| compound | system | method | remark | result |
|---|---|---|---|---|
| Cl-passivated 2×1 Si(100) surface with each dimer atom capped by a single Cl | one impact of a neutral 75 eV Ar atom, impact along the surface normal, aimed at 0.1 Å from the centre of the broadest gap between the top-lying atoms, b = 1.90 Å relative to Si 1.2 Å below the top and b = 0.15 Å relative to Si 2.5 Å below the top, slab at 0 K, depths from the host's highest atom, sign negative above it | r²SCAN molecular dynamics | the slab is thin for this impact; one trajectory, not a mean | depth coordinate of the projectile at time 0.7 fs -4.61 Å; depth coordinate of the projectile at time 4.1 fs -3.96 Å; depth coordinate of the projectile at time 7.5 fs -3.31 Å; depth coordinate of the projectile at time 10.9 fs -2.66 Å; depth coordinate of the projectile at time 14.4 fs -2.01 Å; depth coordinate of the projectile at time 17.8 fs -1.36 Å |
| rearranged form of amorphous SiO2 with F | one impact of a neutral 25 eV F atom, incident along the normal, on a line that passes 0.56 Å from F 1.4 Å below the top and 0.92 Å from Si 2.3 Å below the top, slab at 0 K, at the moment of the greatest force on the projectile | r²SCAN molecular dynamics | the slab is thin for this impact; one trajectory, not a mean; a learned potential made the glass | depth of the projectile relative to the highest host atom (positive below, negative above) 0.55 Å |